r²SCAN on HSE06 geometries gives a complex of a substitutional Mg impurity at the Al site and a substitutional Zn impurity at the Al site in 2H-aluminum nitride (charge +1, spin 3/2, about C1 symmetry, nucleus: N with 3 Al at 1.91 Å and 1 Mg at 2.25 Å, with the most spin) (remark: the ground state is unsure; in a test radical the isotropic part was over 25% off the all-electron value) an isotropic ¹⁴N hyperfine coupling a of 9.96 MHz and an axial ¹⁴N hyperfine coupling b (A∥ = a + 2b) of 8.56 MHz.